| crystal | symmetry | system | measured | theory | remark | largest local spin magnetic moment μ_spin [Bohr magnetons] |
|---|---|---|---|---|---|---|
| Y2Co3Al9 | Cmcm | - | - | DFT-PBE | - | 0.000 |
| MnTe | Cmc21 | +1.5% uniaxial strain along [010], other dimensions held | unstrained MnTe (NiAs type, P63/mmc): ordered moment = 5 μB (for Mn) | DFT-PBEsol | - | 4.054 |
| BeVCrO4 | P2_1/c, No. 14 | - | - | PBE+U | - | 2.940 |
| Lu5Co2In4 | Pbam, No. 55 | - | - | DFT-PBE | - | 0.000 |
| Ge2V2Te5 | P-3m1, No. 164 | P-3m1 ordering, 0% unlike pairs | - | HSEsol | - | 2.689 |
| MnSbSe2I | C2/m, No. 12 | ferromagnetic order | - | WC | - | 4.208 |
| Li4Cr3NiO8 | R-3m, No. 166 | - | - | DFT (LDA) | not the ground state | 2.516 |
| Ag2FeSnS4 | I-42m, No. 121 | - | - | DFT-PBEsol | - | 3.018 |